[r2SCAN+rVV10] Pb3O(BO3)F (space group Pbcm): heat of formation = -1.90 eV atom⁻¹
[r2SCAN+D3] Y(NH2)3 (space group P63): heat of formation = -0.68 eV atom⁻¹
[r2SCAN+rVV10] Cs4Te2Se3S (space group P21/m): heat of formation = -1.02 eV atom⁻¹
[r2SCAN+D4] PtGeTe (space group P213): heat of formation = -0.49 eV atom⁻¹
[r2SCAN] Li2HfN2 (space group P-3m1): heat of formation = -1.37 eV atom⁻¹
[r2SCAN+rVV10] RbHCl2 (space group Pnnm): heat of formation = -1.46 eV atom⁻¹
[r2SCAN] RhBe3 (space group P-3m1): heat of formation = -0.47 eV atom⁻¹
[r2SCAN] Rb3BiS4 (space group R3c): heat of formation = -0.92 eV atom⁻¹